Q: What does r2SCAN + SOC give for CB electrons in hydrated lime (Ca(OH)$_{2}$) in C2/c?
A: The thermopower at 300 K for a doping level of 1e+18 cm⁻³ is -402 μV K⁻¹, the thermopower at 300 K for a doping level of 1e+19 cm⁻³ is -212 μV K⁻¹ and the thermopower at 300 K for a doping level of 1e+20 cm⁻³ is -68 μV K⁻¹.